Simulation summary

Formula & System & Functional & Remark & Result \\
\hline
Si33.33O66.67 glass & Ir_Si center, ⟨…⟩ over sites & HSE06 & this method missed its lab check; a learned potential made the glass; HSE06 spreads holes too much in silica & vertical level position in the gap measured from EV, charge change +1 to 0 3.17 eV; vertical transition level (+1 → 0), depth below the conduction band minimum 4.32 eV; vertical level position in the gap measured from EV, charge change 0 to +1 0.70 eV; vertical transition level (0 → +1), depth below the conduction band minimum 6.80 eV; vertical level position in the gap measured from EV, charge change 0 to -1 5.40 eV; vertical transition level (0 → -1), depth below the conduction band minimum 2.09 eV \\
Si42.86N57.14 glass & Pd_Si center, ⟨…⟩ over sites & HSE06 & this method missed its lab check in oxides; a learned potential made the glass & vertical level position in the gap measured from EV, charge change 0 to -1 2.19 eV; vertical transition level (0 → -1), depth below the conduction band minimum 2.02 eV; vertical level position in the gap measured from EV, charge change -1 to 0 0.39 eV; vertical transition level (-1 → 0), depth below the conduction band minimum 3.84 eV; vertical level position in the gap measured from EV, charge change -1 to -2 2.72 eV; vertical transition level (-1 → -2), depth below the conduction band minimum 1.49 eV \\